We ran r²SCAN on Co$_{3}$Ga$_{4}$Mn (space group #139) and found that its heat of formation is -0.12 eV per atom. When CGa$_{3}$N$_{3}$Si (space group #156) is calculated with an optimally tuned hybrid (PBE-based, with a spin-orbit correction), the calculated energy difference ΔE$_{g}$ between the smallest direct and fundamental band gaps using the optimally tuned (OT) hybrid is 0.00 eV. We ran strained cells' stresses (r2SCAN) on Hf$_{3}$Ni$_{3}$Sb$_{4}$ (space group #220) and found that its longitudinal elastic stiffness given to AMSET is 229 GPa. We ran HSE06 on CuAu-I In$_{0.5}$Al$_{0.5}$As and found that its a-axis lattice thermal conductivity at 300 K (BTE, HSE06) is 28.59 W/m·K, its κ$_{L}$ along b at 300 K (BTE, HSE06) is 28.59 W/m·K, its lattice part of the thermal conductivity parallel to c at 300 K (Boltzmann transport theory, HSE06 hybrid DFT) is 21.18 W/m·K, its phonon mean free path at 50% cumulative lattice thermal conductivity at 300 K (BTE, HSE06) is 221.8 nm, its mean phonon thermal conductivity κ$_{ph}$ at 300 K for isotopically pure material (Boltzmann transport, HSE06) is 26.19 W/m·K and its relative contribution of four-phonon processes to the scattering of heat-carrying modes at 300 K, from the Boltzmann transport equation with HSE06 is 13.1 %. When Ga$_{2}$Te$_{3}$ (gallium sesquitelluride) (space group #9) is calculated with a thermal average over PBEsol's bands (fitted to HSE06's, with spin-orbit coupling), the hole conductivity effective mass (HSE06 bands) is 0.334 m_e. When Bi$_{4}$O$_{4}$Se$_{3}$ (space group #38) is calculated with HSE06+D3, the calculated minimum vertical gap between the valence and conduction bands is 1.73 eV, the mass per unit volume is 9.10 g/cm³ and the E$_{hull}$ (compound itself excluded from the hull) is 58 meV/atom. When the (110) surface of Hf2TiN (space group Cmmm) is calculated with r²SCAN, the surface energy per unit area is 2.09 J/m^2. We ran r²SCAN on LiTiPd6 (space group P4/mmm) and found that its heat of formation is -0.47 eV per atom. We ran r²SCAN on the (110) surface plane of B2 FeV and found that its surface energy per unit area is 2.41 J/m^2. When AlInTe$_{3}$ (space group #9) is calculated with r²SCAN, the calculated E$_{P}$ at the smallest direct gap is 2.25 eV. We ran HSE06 with spin-orbit coupling where it matters, at 300 K on FeSi-type RuSi (space group P213) and found that its electron density-of-states effective mass (HSE06) is 12.79 m_e. When CuGdS$_{2}$ (space group #14) is calculated with r²SCAN, the elastic shear modulus is 44 GPa and the Young's modulus of elasticity is 113 GPa.